First-principles data

## α-quartz SiO₂, N-S pair (N_O–S_O), charge 0, spin 1/2, about C1 symmetry, nucleus: S with 2 Si at 2.09 Å, part of the defect, 2.78 Å from the atom with the most spin
r2SCAN on HSE06 geometries results
remark: the isotropic part lacks core polarization
isotropic ³³S hyperfine constant: 37.5 MHz
anisotropic ³³S hyperfine parameter b (A∥ = a + 2b): 18.9 MHz

## beta-Ga2O3 (C2/m), Be on Ga's site next to S on O's site, charge 0, spin 1/2, on the Ga site with 4 O at a mean 1.84 Å and the O site with 3 Ga at a mean 1.91 Å, about Cs symmetry, nucleus: S with 1 Be at 2.17 Å and 2 Ga at 2.32 Å, part of the defect and with the most spin
PBEsol on HSE06 geometries results
remark: this charge is never the stable one; the isotropic part lacks core polarization
isotropic ³³S hyperfine constant: 19.4 MHz
anisotropic ³³S hyperfine parameter b (A∥ = a + 2b): 62.3 MHz

## wurtzite AlN (P63mc), S on N's site next to a vacancy of N, charge -1, spin 1/2, about C1 symmetry, nucleus: S with 4 Al at 2.21 to 2.33 Å, part of the defect, 3.46 Å from the atom with the most spin
PBEsol on HSE06 geometries results
remark: the isotropic part lacks core polarization
isotropic ³³S hyperfine constant: 1.49 MHz
anisotropic ³³S hyperfine parameter b (A∥ = a + 2b): 0.09 MHz